crystal & symmetry & case & functional & incompressibility [GPa] \\
\hline
Ru$_8$W & I4/mmm & - & r²SCAN & 331 \\
uranium trisilicide (USi$_3$) & Pm$\bar{3}$m & - & r²SCAN & 137 \\
GaZn$_2$AuSr & I4mm & - & HSE06 & 61 \\
Al$_4$FeCo$_2$ & I4mm & - & PBEsol & 126 \\
GaNbHfC & P$\bar{6}$m2 & on the lattice of TiNbGaC & PBEsol & 250 \\
AlIn$_4$P$_4$Sb & Imm2 & on the lattice of In4AlAs4Sb & PBEsol & 42 \\
InNb$_8$ & I4/mmm & - & HSE06 & 168 \\
Ti4CrN5 & I4/mmm & - & MACE-MPA-0 (machine-learned potential) & 241 \\
Ga$_7$Nb$_{10}$ & P$\bar{3}$1m & - & PET-MAD-S 1.6 (machine-learned potential) & 147 \\
InKI$_3$ & R$\bar{3}$ & - & PBEsol & 14 \\
MgTiTe2 & P63/mmc & - & PET-OMat-S (machine-learned potential) & 59 \\
FeTa$_7$ & Im$\bar{3}$m & - & HSE12s & 200 \\
SnIn$_2$BaO$_6$ & R$\bar{3}$ & on the lattice of SrIn2SnO6 & PBEsol & 123 \\
PdCoSi$_2$ & Pmc2$_1$ & - & MACE-MPA-0 (machine-learned potential) & 159 \\
PuPt2 & Fd-3m & - & PET-OMat-S (machine-learned potential) & 148 \\
LaCaSrBaTe$_4$ & P2/m & - & r²SCAN & 40 \\